DFT results

Q: What does r2SCAN give for Hf<sub>2</sub>Ta<sub>3</sub>Ga<sub>4</sub> (space group #14)?
A: The occupation n_5d per Hf atom is 3.0, the normalized first moment of the occupied Hf 5d projected density of states about E<sub>F</sub> is -1.93 eV, the occupation n_5d per Ta atom is 4.0, the normalized first moment of the occupied Ta 5d projected density of states about E<sub>F</sub> is -1.94 eV, the occupation n_4s per Ga atom is 1.0 and the normalized first moment of the occupied Ga 4s projected density of states about E<sub>F</sub> is -7.03 eV.